{"compound": "L12 scandium trialuminide", "system": "Ni(Sc) center", "method": "PBEsol", "remark": "not checked against measurements", "formation energy relative to the unstrained crystal at -1.5% hydrostatic volume strain [meV]": -42, "formation energy relative to the unstrained crystal at +1.5% hydrostatic volume strain [meV]": 37, "formation energy relative to the unstrained crystal at -2% biaxial strain in the (001) plane, most stable orientation [meV]": -209, "formation energy relative to the unstrained crystal at +2% biaxial strain in the (001) plane, most stable orientation [meV]": 3, "strain-induced shift in formation energy for the lowest-energy defect orientation, uniaxial stress along [100], -1% strain [meV]": -40, "strain-induced shift in formation energy for the lowest-energy defect orientation, uniaxial stress along [100], +1% strain [meV]": -26}
{"compound": "wurtzite GaN", "space_group": "P63mc", "system": "As on N's site next to a vacancy of Ga, in its lowest form at each charge", "method": "HSE06", "remark": "not checked against measurements", "formation energy change ΔE_form at the VBM for defect charge -2 and a -1.5% hydrostatic change in cell volume [meV]": 166, "formation energy change ΔE_form at the VBM for defect charge -2 and a +1.5% hydrostatic change in cell volume [meV]": -181, "formation energy at -2% (001) biaxial strain relative to the unstrained crystal, charge state -2, Fermi level at the valence band maximum [meV]": 36, "formation energy at +2% (001) biaxial strain relative to the unstrained crystal, charge state -2, Fermi level at the valence band maximum [meV]": -480, "formation energy at -1% strain under [100] uniaxial stress relative to the unstrained crystal, charge state -2, energetically most favourable orientation, Fermi level at the valence band maximum [meV]": -95, "formation energy at +1% strain under [100] uniaxial stress relative to the unstrained crystal, charge state -2, energetically most favourable orientation, Fermi level at the valence band maximum [meV]": -160}
{"compound": "monoclinic hafnium oxide", "space_group": "#14", "system": "Rh(Hf) center, minimum-energy configuration at every charge state", "method": "HSE06", "remark": "the spin is unsure; the supercell may bias an open shell's anisotropy; not checked against measurements", "formation energy change ΔE_form at the VBM for defect charge +1 and a -1.5% hydrostatic change in cell volume [meV]": -38, "formation energy change ΔE_form at the VBM for defect charge +1 and a +1.5% hydrostatic change in cell volume [meV]": 22, "formation energy at -2% (001) biaxial strain relative to the unstrained crystal, charge state +1, Fermi level at the valence band maximum [meV]": -387, "formation energy at +2% (001) biaxial strain relative to the unstrained crystal, charge state +1, Fermi level at the valence band maximum [meV]": 255, "ΔE_f (q = +1, E_F = E_VBM) at -1% strain under uniaxial stress along [100] [meV]": -40, "ΔE_f (q = +1, E_F = E_VBM) at +1% strain under uniaxial stress along [100] [meV]": 38}
{"compound": "khatyrkite (copper dialuminide)", "system": "Mn(Cu) center", "method": "PBEsol", "remark": "not checked against measurements", "formation energy relative to the unstrained crystal at -1.5% hydrostatic volume strain [meV]": -11, "formation energy relative to the unstrained crystal at +1.5% hydrostatic volume strain [meV]": 9, "formation energy relative to the unstrained crystal at -2% biaxial strain in the (001) plane [meV]": 50, "formation energy relative to the unstrained crystal at +2% biaxial strain in the (001) plane [meV]": -63, "formation energy relative to the unstrained crystal at -1% strain under [100] uniaxial stress [meV]": 8, "formation energy relative to the unstrained crystal at +1% strain under [100] uniaxial stress [meV]": -9}
{"compound": "IGZO", "space_group": "#10", "system": "Al(Ga)-N(O), ordered cation distribution, stable (not metastable) configuration for each charge state", "method": "HSE06", "remark": "the pair may not be bound; the supercell may bias an open shell's anisotropy; not checked against measurements", "formation energy change ΔE_form of the defect in charge state 0 for a -1.5% hydrostatic change in cell volume [meV]": -20, "formation energy change ΔE_form of the defect in charge state 0 for a +1.5% hydrostatic change in cell volume [meV]": 17, "ΔE_form (-2% biaxial strain, (001) plane, q = 0) [meV]": -15, "ΔE_form (+2% biaxial strain, (001) plane, q = 0) [meV]": 36, "change in defect formation energy at -1% strain under uniaxial stress along [100], charge state 0 [meV]": -7, "change in defect formation energy at +1% strain under uniaxial stress along [100], charge state 0 [meV]": 9}
{"compound": "low quartz (silica)", "system": "Mg(Si) center, minimum-energy configuration at every charge state", "method": "HSE06", "remark": "not checked against measurements", "formation energy change ΔE_form at the VBM for defect charge -2 and a -1.5% hydrostatic change in cell volume [meV]": 47, "formation energy change ΔE_form at the VBM for defect charge -2 and a +1.5% hydrostatic change in cell volume [meV]": -50, "formation energy at -2% (001) biaxial strain relative to the unstrained crystal, charge state -2, Fermi level at the valence band maximum [meV]": 144, "formation energy at +2% (001) biaxial strain relative to the unstrained crystal, charge state -2, Fermi level at the valence band maximum [meV]": -179, "formation energy at -1% strain under [100] uniaxial stress relative to the unstrained crystal, charge state -2, energetically most favourable orientation, Fermi level at the valence band maximum [meV]": 2, "formation energy at +1% strain under [100] uniaxial stress relative to the unstrained crystal, charge state -2, energetically most favourable orientation, Fermi level at the valence band maximum [meV]": -82}
{"compound": "β-Ga2O3", "space_group": "C2/m", "system": "Co on Ga's site, in its lowest form at each charge", "method": "HSE06", "remark": "the spin is unsure; a doubtful electronic state; not checked against measurements", "formation energy change ΔE_form of the defect in charge state 0 for a -1.5% hydrostatic change in cell volume [meV]": -73, "formation energy change ΔE_form of the defect in charge state 0 for a +1.5% hydrostatic change in cell volume [meV]": 60, "ΔE_form (-2% biaxial strain, (001) plane, q = 0) [meV]": -147, "ΔE_form (+2% biaxial strain, (001) plane, q = 0) [meV]": 116, "change in defect formation energy at -1% strain under uniaxial stress along [100], charge state 0 [meV]": -17, "change in defect formation energy at +1% strain under uniaxial stress along [100], charge state 0 [meV]": 9}
{"compound": "c-silicon", "system": "As(Si)-V(Si), minimum-energy configuration at every charge state", "method": "HSE06", "formation energy change ΔE_form of the defect in charge state 0 for a -1.5% hydrostatic change in cell volume [meV]": -153, "formation energy change ΔE_form of the defect in charge state 0 for a +1.5% hydrostatic change in cell volume [meV]": 126, "ΔE_f at -2% biaxial strain in the (001) plane, lowest-energy defect orientation, q = 0 [meV]": -556, "ΔE_f at +2% biaxial strain in the (001) plane, lowest-energy defect orientation, q = 0 [meV]": 57, "ΔE_form (-1% strain, uniaxial stress ∥ [110], q = 0, most stable orientation) [meV]": -227, "ΔE_form (+1% strain, uniaxial stress ∥ [110], q = 0, most stable orientation) [meV]": -10}
{"compound": "ordered Hf0.5Zr0.5O2", "space_group": "#7", "system": "F(O)-W(Hf), ordered alloy, lowest-energy configuration for each charge state", "method": "HSE06", "remark": "the supercell may bias an open shell's anisotropy; not checked against measurements", "formation energy change ΔE_form at the VBM for defect charge -1 and a -1.5% hydrostatic change in cell volume [meV]": 102, "formation energy change ΔE_form at the VBM for defect charge -1 and a +1.5% hydrostatic change in cell volume [meV]": -100, "formation energy at -2% (001) biaxial strain relative to the unstrained crystal, charge state -1, Fermi level at the valence band maximum [meV]": 9, "formation energy at +2% (001) biaxial strain relative to the unstrained crystal, charge state -1, Fermi level at the valence band maximum [meV]": -136, "ΔE_f (q = -1, E_F = E_VBM) at -1% strain under uniaxial stress along [100] [meV]": -9, "ΔE_f (q = -1, E_F = E_VBM) at +1% strain under uniaxial stress along [100] [meV]": 3}
{"compound": "hafnium silicate", "space_group": "#141", "system": "N(O) center, minimum-energy configuration at every charge state", "method": "HSE06", "remark": "not checked against measurements", "formation energy change ΔE_form at the VBM for defect charge -1 and a -1.5% hydrostatic change in cell volume [meV]": 70, "formation energy change ΔE_form at the VBM for defect charge -1 and a +1.5% hydrostatic change in cell volume [meV]": -73, "formation energy at -2% (001) biaxial strain relative to the unstrained crystal, charge state -1, Fermi level at the valence band maximum [meV]": 92, "formation energy at +2% (001) biaxial strain relative to the unstrained crystal, charge state -1, Fermi level at the valence band maximum [meV]": -103, "formation energy at -1% strain under [100] uniaxial stress relative to the unstrained crystal, charge state -1, energetically most favourable orientation, Fermi level at the valence band maximum [meV]": 20, "formation energy at +1% strain under [100] uniaxial stress relative to the unstrained crystal, charge state -1, energetically most favourable orientation, Fermi level at the valence band maximum [meV]": -26}
{"compound": "β-silicon nitride", "system": "C(N)-H(i), minimum-energy configuration at every charge state", "method": "HSE06", "remark": "not checked against measurements", "formation energy change ΔE_form of the defect in charge state 0 for a -1.5% hydrostatic change in cell volume [meV]": 102, "formation energy change ΔE_form of the defect in charge state 0 for a +1.5% hydrostatic change in cell volume [meV]": -102, "ΔE_form (-2% biaxial strain, (001) plane, q = 0) [meV]": 195, "ΔE_form (+2% biaxial strain, (001) plane, q = 0) [meV]": -190, "ΔE_form (-1% strain, uniaxial stress ∥ [100], q = 0, most stable orientation) [meV]": -22, "ΔE_form (+1% strain, uniaxial stress ∥ [100], q = 0, most stable orientation) [meV]": -67}
{"compound": "4H-silicon carbide", "system": "In(Si) center, minimum-energy configuration at every charge state", "method": "HSE06", "remark": "not checked against measurements", "formation energy change ΔE_form at the VBM for defect charge -1 and a -1.5% hydrostatic change in cell volume [meV]": 234, "formation energy change ΔE_form at the VBM for defect charge -1 and a +1.5% hydrostatic change in cell volume [meV]": -228, "formation energy at -2% (001) biaxial strain relative to the unstrained crystal, charge state -1, Fermi level at the valence band maximum [meV]": 487, "formation energy at +2% (001) biaxial strain relative to the unstrained crystal, charge state -1, Fermi level at the valence band maximum [meV]": -637, "formation energy at -1% strain under [100] uniaxial stress relative to the unstrained crystal, charge state -1, energetically most favourable orientation, Fermi level at the valence band maximum [meV]": 42, "formation energy at +1% strain under [100] uniaxial stress relative to the unstrained crystal, charge state -1, energetically most favourable orientation, Fermi level at the valence band maximum [meV]": -147}
{"compound": "wurtzite aluminum nitride", "system": "Ni(Al) center, minimum-energy configuration at every charge state", "method": "HSE06", "remark": "not checked against measurements", "formation energy change ΔE_form of the defect in charge state 0 for a -1.5% hydrostatic change in cell volume [meV]": 27, "formation energy change ΔE_form of the defect in charge state 0 for a +1.5% hydrostatic change in cell volume [meV]": -27, "ΔE_form (-2% biaxial strain, (001) plane, q = 0) [meV]": 34, "ΔE_form (+2% biaxial strain, (001) plane, q = 0) [meV]": -50, "ΔE_form (-1% strain, uniaxial stress ∥ [100], q = 0, most stable orientation) [meV]": 6, "ΔE_form (+1% strain, uniaxial stress ∥ [100], q = 0, most stable orientation) [meV]": -9}
{"compound": "theta-tantalum nitride", "system": "Pd(Ta) center", "method": "PBEsol", "remark": "a doubtful electronic state; not checked against measurements", "formation energy relative to the unstrained crystal at -1.5% hydrostatic volume strain [meV]": 29, "formation energy relative to the unstrained crystal at +1.5% hydrostatic volume strain [meV]": -35, "formation energy relative to the unstrained crystal at -2% biaxial strain in the (001) plane [meV]": 188, "formation energy relative to the unstrained crystal at +2% biaxial strain in the (001) plane [meV]": -262, "formation energy relative to the unstrained crystal at -1% strain under [100] uniaxial stress [meV]": 41, "formation energy relative to the unstrained crystal at +1% strain under [100] uniaxial stress [meV]": -38}
{"compound": "cubic boron arsenide", "space_group": "#216", "system": "C(As)-H(i), minimum-energy configuration at every charge state", "method": "HSE06", "remark": "not checked against measurements", "formation energy change ΔE_form at the VBM for defect charge -1 and a -1.5% hydrostatic change in cell volume [meV]": -101, "formation energy change ΔE_form at the VBM for defect charge -1 and a +1.5% hydrostatic change in cell volume [meV]": 94, "change in defect formation energy at -2% biaxial strain in the (001) plane, most favorable orientation, charge state -1, Fermi level at the VBM [meV]": -335, "change in defect formation energy at +2% biaxial strain in the (001) plane, most favorable orientation, charge state -1, Fermi level at the VBM [meV]": -24, "formation energy at -1% strain under [110] uniaxial stress relative to the unstrained crystal, charge state -1, energetically most favourable orientation, Fermi level at the valence band maximum [meV]": -197, "formation energy at +1% strain under [110] uniaxial stress relative to the unstrained crystal, charge state -1, energetically most favourable orientation, Fermi level at the valence band maximum [meV]": -80}
{"compound": "cubic scandium oxide", "system": "V(O) center, minimum-energy configuration at every charge state", "method": "HSE06", "remark": "not checked against measurements", "formation energy change ΔE_form of the defect in charge state 0 for a -1.5% hydrostatic change in cell volume [meV]": -1, "formation energy change ΔE_form of the defect in charge state 0 for a +1.5% hydrostatic change in cell volume [meV]": -5, "ΔE_f at -2% biaxial strain in the (001) plane, lowest-energy defect orientation, q = 0 [meV]": -34, "ΔE_f at +2% biaxial strain in the (001) plane, lowest-energy defect orientation, q = 0 [meV]": -29, "ΔE_form (-1% strain, uniaxial stress ∥ [110], q = 0, most stable orientation) [meV]": -6, "ΔE_form (+1% strain, uniaxial stress ∥ [110], q = 0, most stable orientation) [meV]": -10}